MACE-MPA-0 (machine-learned potential) predicts that intermetallic CrFe<sub>2</sub>Cu (I4/mmm) has a G<sub>H</sub> of 77.59 GPa, a Hill Young's modulus E<sub>H</sub> of 192.9 GPa, an elastic constant C<sub>11</sub> of 188.3 GPa, an elastic constant C<sub>12</sub> of 109.7 GPa, an elastic constant C<sub>13</sub> of 94.99 GPa and an elastic constant C<sub>33</sub> of 159.4 GPa.
r2SCAN predicts that CaTlO6I (P312) has a G<sub>H</sub> of 40.57 GPa, a Hill Young's modulus E<sub>H</sub> of 106.3 GPa, an elastic constant C<sub>11</sub> of 198.8 GPa, an elastic constant C<sub>12</sub> of 114.9 GPa and an elastic constant C<sub>13</sub> of 50.13 GPa.
SevenNet-0 (machine-learned potential) gives SnTiH<sub>6</sub> (tin titanium hydride) (Fm-3m) a G<sub>H</sub> of 12.24 GPa, a Hill Young's modulus E<sub>H</sub> of 33.94 GPa, an elastic constant C<sub>11</sub> of 99.63 GPa, an elastic constant C<sub>12</sub> of 24.91 GPa, an elastic constant C<sub>44</sub> of 4.45 GPa and an isotropic Poisson ratio (VRH) of 0.386.
PET-OMAD-S (machine-learned potential) predicts that MgCdHg<sub>2</sub>S<sub>4</sub> (magnesium cadmium mercury sulfide) (Pmm2) (on the lattice of MgCdHg2Se4) has a G<sub>H</sub> of 18.26 GPa, a Hill Young's modulus E<sub>H</sub> of 45.68 GPa, an isotropic Poisson ratio (VRH) of 0.251, a polycrystalline longitudinal sound velocity of 3.330 km s⁻¹, a transverse elastic wave velocity in the polycrystal of 1.920 km s⁻¹ and an elastic Debye temperature θ<sub>D</sub> of 209.2 K.
PET-OMat-S (machine-learned potential) predicts that MoN<sub>4</sub>Na<sub>2</sub>Si (I-4) (on the lattice of Na2GeMoN4) has a G<sub>H</sub> of 49.93 GPa, a Hill Young's modulus E<sub>H</sub> of 119.3 GPa, an elastic constant C<sub>11</sub> of 126.9 GPa, an elastic constant C<sub>12</sub> of 13.59 GPa, an elastic constant C<sub>13</sub> of 47.87 GPa and an elastic constant C<sub>33</sub> of 117.5 GPa.
PET-OMat-S (machine-learned potential) gives HgIn<sub>4</sub>P<sub>4</sub>Te (R3m) a G<sub>H</sub> of 24.63 GPa, a Hill Young's modulus E<sub>H</sub> of 63.65 GPa, an elastic constant C<sub>11</sub> of 88.67 GPa, an elastic constant C<sub>12</sub> of 31.85 GPa, an elastic constant C<sub>13</sub> of 28.94 GPa and an elastic constant C<sub>33</sub> of 102.9 GPa.
r2SCAN+D3(BJ) gives WMo3S7Se (P3m1) a G<sub>H</sub> of 41.53 GPa, a Hill Young's modulus E<sub>H</sub> of 101.0 GPa, an elastic constant C<sub>11</sub> of 233.7 GPa, an elastic constant C<sub>12</sub> of 58.13 GPa and an elastic constant C<sub>13</sub> of 10.34 GPa.
PET-MAD-S 1.6 (machine-learned potential) predicts that Ga4SnSb2Te (Fmm2) (Fmm2 order) has a G<sub>H</sub> of 25.66 GPa, a Hill Young's modulus E<sub>H</sub> of 64.09 GPa, a highest Γ-point phonon frequency of the simulation cell of 239.4 1/cm, an energy relative to the I-42m ordering of 9.910 meV/atom, an isotropic Poisson ratio (VRH) of 0.249 and a polycrystalline longitudinal sound velocity of 3.770 km s⁻¹.
PET-MAD-S 1.6 (machine-learned potential) predicts that N<sub>3</sub>PPt<sub>2</sub> (P2<sub>1</sub>) has a G<sub>H</sub> of 143.6 GPa, a Hill Young's modulus E<sub>H</sub> of 355.9 GPa, an isotropic Poisson ratio (VRH) of 0.239, a polycrystalline longitudinal sound velocity of 5.992 km s⁻¹, a transverse elastic wave velocity in the polycrystal of 3.507 km s⁻¹ and an elastic Debye temperature θ<sub>D</sub> of 520.9 K.
SevenNet-0 (machine-learned potential) gives Zn2Cd6S7Se (P3m1) a G<sub>H</sub> of 16.17 GPa, a Hill Young's modulus E<sub>H</sub> of 44.09 GPa, an elastic constant C<sub>11</sub> of 74.51 GPa, an elastic constant C<sub>12</sub> of 44.90 GPa, an elastic constant C<sub>13</sub> of 38.84 GPa and an elastic constant C<sub>33</sub> of 92.42 GPa.
PET-OMat-S (machine-learned potential) gives Ba<sub>4</sub>ISbTe<sub>2</sub> (Cmme) a G<sub>H</sub> of 13.91 GPa, a Hill Young's modulus E<sub>H</sub> of 35.19 GPa, a highest Γ-point phonon frequency of the simulation cell of 107.8 1/cm, an energy relative to the I4/mmm ordering of 14.43 meV/atom, an isotropic Poisson ratio (VRH) of 0.265 and a polycrystalline longitudinal sound velocity of 3.000 km s⁻¹.
PBEsol predicts that ScNaSnS<sub>4</sub> (scandium sodium tin sulfide) (Imma) has a G<sub>H</sub> of 14.73 GPa, a Hill Young's modulus E<sub>H</sub> of 40.54 GPa, an isotropic Poisson ratio (VRH) of 0.376, a polycrystalline longitudinal sound velocity of 4.787 km s⁻¹ and a transverse elastic wave velocity in the polycrystal of 2.135 km s⁻¹.
PET-OMat-S+D3(BJ) (machine-learned potential) gives InGaAlS<sub>3</sub> (indium gallium aluminum sulfide) (Cm) a G<sub>H</sub> of 15.57 GPa, a Hill Young's modulus E<sub>H</sub> of 39.41 GPa and an isotropic Poisson ratio (VRH) of 0.265.
PBEsol predicts that BaCa<sub>4</sub>Bi<sub>2</sub>O<sub>2</sub> (barium calcium bismuth oxide) (Pmm2) has a G<sub>H</sub> of 23.23 GPa, a Hill Young's modulus E<sub>H</sub> of 60.30 GPa, an isotropic Poisson ratio (VRH) of 0.298, a polycrystalline longitudinal sound velocity of 3.879 km s⁻¹ and a transverse elastic wave velocity in the polycrystal of 2.081 km s⁻¹.
MACE-MPA-0 (machine-learned potential) predicts that Mg<sub>6</sub>MnAs<sub>2</sub> (magnesium manganese arsenide) (P-62c) (remark: not the ground state) has a G<sub>H</sub> of 17.50 GPa, a Hill Young's modulus E<sub>H</sub> of 46.78 GPa, a highest Γ-point phonon frequency of the simulation cell of 246.3 1/cm, an energy measured from that of the P-62m ordering with an unlike-pair fraction of 50% of 46.56 meV/atom, an isotropic Poisson ratio (VRH) of 0.337 and a polycrystalline longitudinal sound velocity of 4.701 km s⁻¹.
Stillinger-Weber (force field) predicts that Cd3ZnSeTe3 (P3m1) has a G<sub>H</sub> of 22.17 GPa, a Hill Young's modulus E<sub>H</sub> of 57.64 GPa, an elastic constant C<sub>11</sub> of 81.88 GPa, an elastic constant C<sub>12</sub> of 34.59 GPa, an elastic constant C<sub>13</sub> of 29.87 GPa and an elastic constant C<sub>33</sub> of 79.66 GPa.